DFT results

Task: estimate the DFT (r2SCAN) result for a Cr dopant on a Cd site in stannite Cu$_2$CdSiTe$_4$ (1 out of 4).
Answer: total spin moment per cell 4 μ_B and largest local magnetic moment (spin contribution) 3.898 μ_B

Task: estimate the MS0 result for N substituting for O (next to 2 V) in K2CoV2O7 [P-421m] (1 in 14).
Answer: total spin moment per cell 4.999 μ_B and largest local magnetic moment (spin contribution) 2.278 μ_B

Q: What does r²SCAN+rVV10 give for a neutral W antisite on the Te site in WMo$_2$S$_5$Te [P3m1] (calculated in a cell of 36 atoms)?
A: The total spin moment per cell is 2 μ_B and the largest local magnetic moment (spin contribution) is 1.190 μ_B.

Task: estimate the r²SCAN+rVV10 result for a neutral H vacancy (site 1 of 2) in GeSH2 [Cm] (36-atom cell).
Answer: total spin moment per cell 1 μ_B and largest local magnetic moment (spin contribution) 0.242 μ_B

Task: estimate the r²SCAN+rVV10 result for a Ni dopant on a Ge site in chalcopyrite CdGeP$_2$ [I$\bar{4}$2d] (1 out of 8).
Answer: total spin moment per cell 2 μ_B and largest local magnetic moment (spin contribution) 0.830 μ_B

Q: What does DFT (PBEsol) give for a Pt dopant on a Mo site in La$_2$MoO$_6$ [I4$_1$/acd] (1 out of 4)?
A: The total spin moment per cell is 2 μ_B and the largest local magnetic moment (spin contribution) is 0.552 μ_B.

Task: estimate the r²SCAN+rVV10 result for a neutral Na monovacancy (site 5 of 5) in Na$_4$NiTeO$_6$ [P$\bar{1}$] (calculated in a cell of 48 atoms).
Answer: total spin moment per cell 7 μ_B and largest local magnetic moment (spin contribution) 1.664 μ_B

Task: estimate the DFT (LDA) result for an Y dopant on a Nb site in Li$_3$NbO$_4$ [I$\bar{4}$3m] (1 out of 4).
Answer: total spin moment per cell 2 μ_B and largest local magnetic moment (spin contribution) 0.251 μ_B

Q: What does DFT (LDA) give for a neutral Cu antisite on the vanadium site in VCu$_5$Al$_2$ [Pmmm] (calculated in a cell of 32 atoms) (remark: doubtful)?
A: The total spin moment per cell is 1.679 μ_B.

Q: What does DFT (LDA) give for an Al dopant on a Ni site (site 5 of 5) in Co$_3$Ni$_5$Cu$_2$ [P3m1] (doped with 20% aluminum) (remark: doubtful)?
A: The total spin moment per cell is 6.779 μ_B.

Q: What does DFT (PBEsol) give for As substituting for Ni in L12 MnNi3 [Pm-3m] (1 in 24) (remark: doubtful)?
A: The total spin moment per cell is 36.67 μ_B.

Q: What does WC give for an As dopant on an O site (4-fold site) in CaTiO$_3$ [Imma] (1 out of 24)?
A: The total spin moment per cell is 1 μ_B and the largest local magnetic moment (spin contribution) is 0.495 μ_B.

Task: estimate the DFT (r2SCAN) result for a Cu dopant on a Cd site in MgCd$_2$ZnO$_4$ [C2/m] (1 out of 8).
Answer: total spin moment per cell 1 μ_B and largest local magnetic moment (spin contribution) 0.648 μ_B

Q: What does DFT (PBEsol) give for a Cd dopant on a Lu site in LiLuC$_2$O$_6$ [R$\bar{3}$] (1 out of 4)?
A: The total spin moment per cell is 1 μ_B and the largest local magnetic moment (spin contribution) is 0.054 μ_B.

Task: estimate the DFT (LDA) result for a neutral F monovacancy in Na$_3$MoO$_3$F$_3$ [R3] (calculated in a cell of 30 atoms).
Answer: total spin moment per cell 0.945 μ_B and largest local magnetic moment (spin contribution) 0.555 μ_B

Task: estimate the DFT (PBEsol) result for a neutral Cl monovacancy (site 4 of 5) in Li$_4$CuCl$_5$ [R3m] (calculated in a cell of 40 atoms).
Answer: total spin moment per cell 1 μ_B and largest local magnetic moment (spin contribution) 0.040 μ_B